{"formula": "monoclinic Cs3Y2PuTe6", "sg": "#12", "xc": "r2SCAN+rVV10", "tellurium 5s occupation number per atom": 1.7, "normalized first moment of the occupied Te 5s projected density of states about the VBM [eV]": -10.47, "tellurium 5p occupation number per atom": 4.8, "normalized first moment of the occupied Te 5p projected density of states about the VBM [eV]": -1.93}
{"formula": "trigonal La4Ag3Ga2", "sg": "#164", "xc": "r2SCAN", "lanthanum 5d occupation number per atom": 2.3, "occupied La 5d band center relative to the Fermi level [eV]": -1.76, "lanthanum 4f occupation number per atom": 0.2, "occupied La 4f band center relative to the Fermi level [eV]": -1.19, "silver 4d occupation number per atom": 9.7, "occupied Ag 4d band center relative to the Fermi level [eV]": -4.88}
{"formula": "tetragonal Zr5Zn4Ga", "sg": "#123", "xc": "r2SCAN", "gallium 4p occupation number per atom": 2.3, "occupied Ga 4p band center relative to the Fermi level [eV]": -2.86}
{"formula": "monoclinic BaPd(SO4)2", "sg": "#12", "xc": "r2SCAN", "barium 5p occupation number per atom": 6.0, "normalized first moment of the occupied Ba 5p projected density of states about the VBM [eV]": -11.32, "palladium 4d occupation number per atom": 8.6, "normalized first moment of the occupied Pd 4d projected density of states about the VBM [eV]": -1.34, "sulfur 3p occupation number per atom": 1.2, "normalized first moment of the occupied S 3p projected density of states about the VBM [eV]": -7.22}
{"formula": "trigonal RbTlMgCl6", "sg": "#149", "xc": "r2SCAN+rVV10", "rubidium 4p occupation number per atom": 6.0, "normalized first moment of the occupied Rb 4p projected density of states about the VBM [eV]": -8.12, "thallium 6s occupation number per atom": 1.0, "normalized first moment of the occupied Tl 6s projected density of states about the VBM [eV]": -5.44, "thallium 6p occupation number per atom": 1.3, "chlorine 3p occupation number per atom": 5.6}
{"formula": "tetragonal La2Pd4GaAs3", "sg": "#115", "xc": "r2SCAN", "arsenic 4p occupation number per atom": 3.6, "occupied As 4p band center relative to the Fermi level [eV]": -3.76}
{"formula": "tetragonal LaNiB4", "sg": "#139", "xc": "r2SCAN", "boron 2p occupation number per atom": 2.5, "occupied B 2p band center relative to the Fermi level [eV]": -4.54}
{"formula": "tetragonal La2AgGa7", "sg": "#99", "xc": "r2SCAN", "lanthanum 5d occupation number per atom": 2.1, "occupied La 5d band center relative to the Fermi level [eV]": -2.66, "lanthanum 4f occupation number per atom": 0.2, "occupied La 4f band center relative to the Fermi level [eV]": -1.55, "silver 4d occupation number per atom": 9.6, "occupied Ag 4d band center relative to the Fermi level [eV]": -5.76}
{"formula": "orthorhombic Ba2Cu3Si5", "sg": "#72", "xc": "r2SCAN", "barium 5p occupation number per atom": 5.9, "occupied Ba 5p band center relative to the Fermi level [eV]": -13.20, "copper 3d occupation number per atom": 9.7, "occupied Cu 3d band center relative to the Fermi level [eV]": -3.46, "silicon 3p occupation number per atom": 3.2, "occupied Si 3p band center relative to the Fermi level [eV]": -3.28}
{"formula": "tetragonal CaFeCoGe2", "sg": "#119", "xc": "r2SCAN", "germanium 4p occupation number per atom": 3.4, "occupied Ge 4p band center relative to the Fermi level [eV]": -3.25}
{"formula": "Mg3PtO2(BO3)2", "sg": "C2/m", "xc": "r2SCAN", "platinum 5d occupation number per atom": 7.7, "normalized first moment of the occupied Pt 5d projected density of states about the VBM [eV]": -3.42, "boron 2p occupation number per atom": 1.0, "normalized first moment of the occupied B 2p projected density of states about the VBM [eV]": -4.78, "oxygen 2p occupation number per atom": 5.1, "normalized first moment of the occupied O 2p projected density of states about the VBM [eV]": -3.38}
{"formula": "orthorhombic Pb2GaAlS5", "sg": "#36", "xc": "r2SCAN", "lead 6s occupation number per atom": 1.9, "normalized first moment of the occupied Pb 6s projected density of states about the VBM [eV]": -7.14, "lead 6p occupation number per atom": 1.5, "gallium 4s occupation number per atom": 1.0, "normalized first moment of the occupied Ga 4s projected density of states about the VBM [eV]": -7.96, "gallium 4p occupation number per atom": 1.7}
{"formula": "monoclinic Tl4SnS4", "sg": "#14", "xc": "r2SCAN+rVV10", "thallium 6s occupation number per atom": 1.8, "normalized first moment of the occupied Tl 6s projected density of states about the VBM [eV]": -4.20, "thallium 6p occupation number per atom": 1.0, "tin 5s occupation number per atom": 1.1, "normalized first moment of the occupied Sn 5s projected density of states about the VBM [eV]": -8.28, "tin 5p occupation number per atom": 2.0}
{"formula": "C6H9N5Pd", "sg": "P-1", "xc": "r2SCAN+rVV10", "hydrogen 1s occupation number per atom": 0.6, "normalized first moment of the occupied H 1s projected density of states about the VBM [eV]": -5.98}
{"formula": "monoclinic Ni2Pt6Sn", "sg": "#12", "xc": "r2SCAN", "tin 5p occupation number per atom": 2.7, "occupied Sn 5p band center relative to the Fermi level [eV]": -5.14}
{"formula": "tetragonal La2FePd3As4", "sg": "#115", "xc": "r2SCAN", "palladium 4d occupation number per atom": 9.2, "occupied Pd 4d band center relative to the Fermi level [eV]": -3.82, "arsenic 4s occupation number per atom": 1.6, "occupied As 4s band center relative to the Fermi level [eV]": -11.65, "arsenic 4p occupation number per atom": 3.6, "occupied As 4p band center relative to the Fermi level [eV]": -3.97}
{"formula": "monoclinic ordered GdI0.5Cl2.5", "sg": "#6", "xc": "r2SCAN+rVV10", "gadolinium 5d occupation number per atom": 1.6, "gadolinium 4f occupation number per atom": 7.1, "normalized first moment of the occupied Gd 4f projected density of states about the VBM [eV]": -4.54, "iodine 5p occupation number per atom": 5.2, "normalized first moment of the occupied I 5p projected density of states about the VBM [eV]": -0.92, "chlorine 3p occupation number per atom": 5.4}
{"formula": "tetragonal RhZn2In", "sg": "#119", "xc": "r2SCAN", "indium 5p occupation number per atom": 3.0, "occupied In 5p band center relative to the Fermi level [eV]": -3.94}
{"formula": "monoclinic AgZn4Ga3", "sg": "#12", "xc": "r2SCAN", "gallium 4p occupation number per atom": 2.7, "occupied Ga 4p band center relative to the Fermi level [eV]": -3.96}
{"formula": "monoclinic Tl3AgTe2", "sg": "#14", "xc": "r2SCAN+rVV10", "thallium 6s occupation number per atom": 1.8, "normalized first moment of the occupied Tl 6s projected density of states about the VBM [eV]": -5.02, "thallium 6p occupation number per atom": 1.2, "silver 4d occupation number per atom": 9.9, "normalized first moment of the occupied Ag 4d projected density of states about the VBM [eV]": -3.98, "tellurium 5s occupation number per atom": 1.8}
{"formula": "tetragonal Mg3Ir5B2", "sg": "#127", "xc": "r2SCAN", "iridium 5d occupation number per atom": 8.2, "occupied Ir 5d band center relative to the Fermi level [eV]": -2.85, "boron 2p occupation number per atom": 2.6, "occupied B 2p band center relative to the Fermi level [eV]": -5.18}
{"formula": "tetragonal ZrPt5As", "sg": "#123", "xc": "r2SCAN", "zirconium 4d occupation number per atom": 2.8, "occupied Zr 4d band center relative to the Fermi level [eV]": -4.32, "platinum 5d occupation number per atom": 8.9, "occupied Pt 5d band center relative to the Fermi level [eV]": -4.07, "arsenic 4s occupation number per atom": 1.7, "occupied As 4s band center relative to the Fermi level [eV]": -12.77}
{"formula": "orthorhombic Ca2LaMn3O9", "sg": "#62", "xc": "r2SCAN+U", "lanthanum 5d occupation number per atom": 1.2, "occupied La 5d band center relative to the Fermi level [eV]": -3.95, "lanthanum 4f occupation number per atom": 0.2, "occupied La 4f band center relative to the Fermi level [eV]": -2.90, "manganese 3d occupation number per atom": 4.8, "occupied Mn 3d band center relative to the Fermi level [eV]": -4.69}
{"formula": "tetragonal Sr4LaAg5", "sg": "#123", "xc": "r2SCAN", "lanthanum 5d occupation number per atom": 2.5, "occupied La 5d band center relative to the Fermi level [eV]": -1.74, "lanthanum 4f occupation number per atom": 0.1, "occupied La 4f band center relative to the Fermi level [eV]": -1.75, "silver 4d occupation number per atom": 9.9, "occupied Ag 4d band center relative to the Fermi level [eV]": -4.97}
{"formula": "triclinic CuIn2PuO8", "sg": "#2", "xc": "r2SCAN+U", "plutonium 6d occupation number per atom": 1.6, "normalized first moment of the occupied Pu 6d projected density of states about the VBM [eV]": -4.12, "plutonium 5f occupation number per atom": 4.8, "normalized first moment of the occupied Pu 5f projected density of states about the VBM [eV]": -2.28, "oxygen 2p occupation number per atom": 4.6, "normalized first moment of the occupied O 2p projected density of states about the VBM [eV]": -2.63}
{"formula": "La4Ir", "sg": "Cmce", "xc": "r2SCAN", "lanthanum 5d occupation number per atom": 2.1, "occupied La 5d band center relative to the Fermi level [eV]": -1.44, "lanthanum 4f occupation number per atom": 0.1, "occupied La 4f band center relative to the Fermi level [eV]": -1.69, "iridium 5d occupation number per atom": 7.9, "occupied Ir 5d band center relative to the Fermi level [eV]": -3.06}
{"formula": "ZrNiGa", "sg": "P-62m", "xc": "r2SCAN", "gallium 4p occupation number per atom": 2.5, "occupied Ga 4p band center relative to the Fermi level [eV]": -2.99}
{"formula": "monoclinic La2ScIn", "sg": "#11", "xc": "r2SCAN", "indium 5s occupation number per atom": 1.2, "occupied In 5s band center relative to the Fermi level [eV]": -5.49, "indium 5p occupation number per atom": 2.3, "occupied In 5p band center relative to the Fermi level [eV]": -1.53}
{"formula": "Hf3VRu2", "sg": "P4/mmm", "xc": "r2SCAN", "hafnium 5d occupation number per atom": 2.9, "occupied Hf 5d band center relative to the Fermi level [eV]": -2.71, "vanadium 3d occupation number per atom": 3.8, "occupied V 3d band center relative to the Fermi level [eV]": -1.84, "ruthenium 4d occupation number per atom": 7.4, "occupied Ru 4d band center relative to the Fermi level [eV]": -2.90}
{"formula": "trigonal AcAgMo2O8", "sg": "#164", "xc": "r2SCAN", "molybdenum 4d occupation number per atom": 3.4, "normalized first moment of the occupied Mo 4d projected density of states about the VBM [eV]": -4.14, "oxygen 2p occupation number per atom": 4.7, "normalized first moment of the occupied O 2p projected density of states about the VBM [eV]": -2.49}
{"formula": "triclinic C14H12N2O", "sg": "#2", "xc": "r2SCAN+rVV10", "nitrogen 2p occupation number per atom": 3.6, "normalized first moment of the occupied N 2p projected density of states about the VBM [eV]": -4.49}
{"formula": "trigonal Ba3ZnGe2O8", "sg": "#164", "xc": "r2SCAN", "germanium 4p occupation number per atom": 1.0, "normalized first moment of the occupied Ge 4p projected density of states about the VBM [eV]": -3.18, "oxygen 2p occupation number per atom": 5.2, "normalized first moment of the occupied O 2p projected density of states about the VBM [eV]": -1.52}